Calculations on rock-salt LaO with r2SCAN+rVV10 yield a shear modulus of 68 GPa and a Young's modulus of 175 GPa.

With r2SCAN, we obtain for BiIr4O14Pb3 (space group R-3m) a shear modulus of 100 GPa and a Young's modulus of 253 GPa.

With r2SCAN, we obtain for AlMg4NbRh4 (space group Cmmm) a shear modulus of 62 GPa and a Young's modulus of 155 GPa.

Calculations on Al7As16CdGa7Pb (space group C2) with r2SCAN yield a shear modulus of 42 GPa and a Young's modulus of 104 GPa.

Calculations on LiBi3O8 (space group Cmmm) with r2SCAN+rVV10 yield a shear modulus of 54 GPa and a Young's modulus of 141 GPa.

With r2SCAN+rVV10, we obtain for CdClHO (space group R3m) a shear modulus of 17 GPa and a Young's modulus of 45 GPa.

With r2SCAN, we obtain for BiNi2Y5 (space group I4/mcm) a shear modulus of 22 GPa and a Young's modulus of 59 GPa.

Calculations on CsPd2Te3 (space group R-3m) with r2SCAN+rVV10 yield a shear modulus of 13 GPa and a Young's modulus of 32 GPa.

With r2SCAN, we obtain for As3Hf2Si (space group P-4m2) a shear modulus of 62 GPa and a Young's modulus of 160 GPa.

Calculations on Ca15RuO16 (space group Im-3m) with r2SCAN yield a shear modulus of 82 GPa and a Young's modulus of 201 GPa.

With r2SCAN, we obtain for Zn2(CO3)(OH)2 (space group P2_1/c) a shear modulus of 36 GPa and a Young's modulus of 95 GPa.

Calculations on LaCo2As2 (space group I4/mmm) with r2SCAN yield a shear modulus of 55 GPa and a Young's modulus of 140 GPa.

With r2SCAN, we obtain for BaCaGe (space group Pnma) a shear modulus of 20 GPa and a Young's modulus of 49 GPa.

Calculations on Be3Se2Te (space group P3m1) with r2SCAN+rVV10 yield a shear modulus of 51 GPa and a Young's modulus of 124 GPa.

Calculations on Ba3SrIn4O10 (space group P42/mmc) with r2SCAN yield a shear modulus of 46 GPa and a Young's modulus of 120 GPa.

With r2SCAN, we obtain for Co2RuV (space group Cmcm) a shear modulus of 114 GPa and a Young's modulus of 290 GPa.